Calculated properties

Formula & Symmetry & Functional & Volume [Å³ per atom] \\
\hline
K4MnAsCl3 & P4/nmm & DFT (PBE) & 30.0 \\
MnFeAlO4 & Imma & r2SCAN+U & 10.3 \\